- MgMnO3 ilmenite: PBEsol (remark: not the ground state) calculated band-gap energy 1.36 eV
- CuIn3P2Te2 (P-4m2): MS2 calculated band-gap energy 0.23 eV
- SnIn4S7 (P-3m1): HSE06 calculated band-gap energy 0.45 eV
- ZrS3 (P21/m): HSE06+D3(BJ) calculated band-gap energy 1.89 eV; vs experiment: optical gap = 2.08 eV (ZrSe3 type, single crystal, indirect exciton gap, E perpendicular to b, optical absorption)